Formula & Symmetry & Theory & Result \\
\hline
Cl$_4$GdLa$_3$O$_4$ & Pmm2, #25 & r2SCAN meta-GGA & hole mass (along b) 2.2 m_e; hole mass (along a) 2.2 m_e; hole mass (along c) 3.6 m_e \\
O$_2$Rb$_2$SSn & Cmcm, #63 & r2SCAN meta-GGA & hole mass (along c) 1.6 m_e; hole mass (along b) 1.9 m_e \\
Cm2(CN2)3 & C2/m & r2SCAN meta-GGA & hole mass (normal to the ab plane) 1.1 m_e; hole mass (along b) 4.4 m_e; hole mass (along a) 13 m_e \\
potassium mercury neptunium sulfide (K$_2$HgNpS$_4$) & P2/m, #10 & r2SCAN+rVV10 & hole mass (along b) 0.43 m_e; hole mass (at 5° from a) 1.1 m_e; hole mass (at 5° from the normal to the ab plane) 8.4 m_e \\
K2IrCl4F2 & C2/m & r2SCAN meta-GGA & hole mass (at 11° from the normal to the bc plane) 3.1 m_e; hole mass (along b) 3.5 m_e; hole mass (at 11° from c) 6.1 m_e \\
Se$_{12}$Te$_{17}$ & P1, #1 & r2SCAN+rVV10 & hole mass (at 7° from [1−1−1]) 0.50 m_e; hole mass (at 20° from [101]) 2.6 m_e; hole mass (at 11° from [110]) 6.5 m_e \\
C$_7$H$_5$ClN$_4$O & P2$_1$/c, #14 & r2SCAN+rVV10 & hole mass (along b) 7.2 m_e; hole mass (at 26° from [101]) 19 m_e \\
ZnMn2(PO4)2 & C2/c & r2SCAN+U & hole mass (along c) 3.2 m_e; hole mass (normal to the bc plane) 28 m_e; hole mass (along b) 36 m_e \\
Mg7(HPO4)4(PO4)2 & P-1 & r2SCAN meta-GGA & hole mass (at 19° from the normal to the bc plane) 3.4 m_e; hole mass (at 9° from c) 11 m_e \\
MgNa$_2$O$_4$Si & Pna2$_1$, #33 & r2SCAN meta-GGA & hole mass (along c) 6.8 m_e; hole mass (along b) 12 m_e \\
B$_2$Li$_3$NiO$_6$ & P-1, #2 & r2SCAN+U & hole mass (at 8° from [1−10]) 13 m_e; hole mass (at 8° from [11−1]) 14 m_e \\
HgI$_2$O$_2$Ra$_2$ & C2/m, #12 & r2SCAN+rVV10 & hole mass (along [10−1]) 1.6 m_e; hole mass (along b) 3.1 m_e; hole mass (at 22° from the normal to the ab plane) 3.9 m_e \\
potassium lithium iridium oxide (KLi$_6$IrO$_6$) & R-3m, #166 & r2SCAN meta-GGA & hole mass (in the ab plane) 12 m_e; hole mass (along c) 9.6 m_e \\
Rb3Tl3MgBr8 & R-3m & r2SCAN+rVV10 & hole mass (in the ab plane) 2.5 m_e; hole mass (along c) 0.82 m_e \\
C$_7$H$_3$KN$_2$O$_6$ & C2/c, #15 & r2SCAN+rVV10 & hole mass (along c) 15 m_e \\
As$_2$Br$_2$Rb$_5$ & Cmce, #64 & r2SCAN+rVV10 & hole mass (along c) 23 m_e; hole mass (along b) 26 m_e \\
KFe2S3 & Cmcm & r2SCAN meta-GGA & hole mass (along c) 1.8 m_e; hole mass (along a) 7.7 m_e; hole mass (along b) 8.0 m_e \\
BaAg2MgF6 & P21/c & r2SCAN meta-GGA & hole mass (along b) 5.5 m_e; hole mass (at 10° from a) 7.9 m_e; hole mass (at 10° from the normal to the ab plane) 47 m_e \\
B$_2$EuH$_6$ & C2/m, #12 & r2SCAN meta-GGA & hole mass (along b) 8.8 m_e; hole mass (at 8° from a) 17 m_e; hole mass (at 8° from the normal to the ab plane) 40 m_e \\
bismuth nickel indium oxide (BiNi$_2$InO$_6$) & R3, #146 & r2SCAN+U & hole mass (in the ab plane) 5.7 m_e; hole mass (along c) 3.9 m_e \\
cadmium manganese chloride (CdMn$_3$Cl$_8$) & R-3m, #166 & r2SCAN+U+rVV10 & hole mass (in the ab plane) 2.5 m_e \\
cesium chromium selenide (CsCr$_3$Se$_3$) & P6$_3$/m, #176 & r2SCAN meta-GGA & hole mass (in the ab plane) 42 m_e; hole mass (along c) 2.6 m_e \\
copper cobalt chloride (Cu$_2$CoCl$_4$) & I-42m, #121 & r2SCAN+U & hole mass (in the ab plane) 6.8 m_e; hole mass (along c) 28 m_e \\
rubidium plutonium ruthenium oxide (Rb$_2$Pu$_3$RuO$_{12}$) & P2, #3 & r2SCAN meta-GGA & hole mass (along [10−1]) 2.6 m_e; hole mass (at 21° from [101]) 5.8 m_e \\
calcium titanium oxide (CaTi$_2$O$_4$) & Cmcm, #63 & r2SCAN+U & hole mass (along a) 4.3 m_e; hole mass (along c) 10 m_e; hole mass (along b) 12 m_e \\
strontium lanthanum tantalum oxide (Sr$_2$LaTaO$_6$) & P2$_1$/c, #14 & r2SCAN meta-GGA & hole mass (at 23° from [101]) 3.8 m_e; hole mass (along b) 6.3 m_e; hole mass (at 12° from [10−1]) 10 m_e \\
Br$_4$CeGdH$_2$ & P-6m2, #187 & r2SCAN+rVV10 & hole mass (in the ab plane) 15 m_e \\
cesium silver palladium chloride (Cs$_2$AgPdCl$_5$) & P4/mmm, #123 & r2SCAN+rVV10 & hole mass (in the ab plane) 0.46 m_e; hole mass (along c) 0.67 m_e \\
RbKAgBi & Amm2 & r2SCAN+rVV10 & hole mass (along a) 2.2 m_e; hole mass (along c) 2.4 m_e; hole mass (along b) 3.2 m_e \\
yttrium sesquibromide & C2/m, #12 & r2SCAN+rVV10 & hole mass (along b) 3.6 m_e; hole mass (at 2° from a) 4.3 m_e; hole mass (at 2° from the normal to the ab plane) 42 m_e \\
LiAl$_2$(OH)$_6$Cl layered double hydroxide & - & r2SCAN+rVV10 & hole mass (in the ab plane) 16 m_e; hole mass (along c) 2.6 m_e \\
lead zirconate & P4mm, #99 & r2SCAN meta-GGA & hole mass (in the ab plane) 0.53 m_e; hole mass (along c) 1.3 m_e \\